Calculated properties

DFT (r2SCAN) predicts that substitutional Ga on the Al site near the interface of Al2O3 on cation-terminated In0.5Ga0.5As(001) (6.0 Å into the amorphous Al2O3 from interface 2, the lower cation-terminated (001) face of In0.5Ga0.5As against Al2O3, at a site bonded to 5 O) (remark: one site in one model; shallow levels aren't counted) has a stable charge state across the In0.5Ga0.5As band gap of 0.00 e.